Calculated properties

optB88-vdW//rev-vdW-DF2 predicts that the reaction Mo(N(CH3)2)4* + H* → Mo(N(CH3)2)3* + HN(CH3)2* on Mo(110) (remark: the same calculation in rev-vdW-DF2 missed its lab check) has an activation barrier from the separately adsorbed reactants of 1.42 eV. optB88-vdW//rev-vdW-DF2 gives cyclo[C(CHCH2)CHCHCHCHCH]* + O* → cyclo[C(CHCH)CHCHCHCHCH]* + OH* on Ru(10-11) (remark: the same calculation in rev-vdW-DF2 missed its lab check) an activation barrier from the separately adsorbed reactants of 1.47 eV.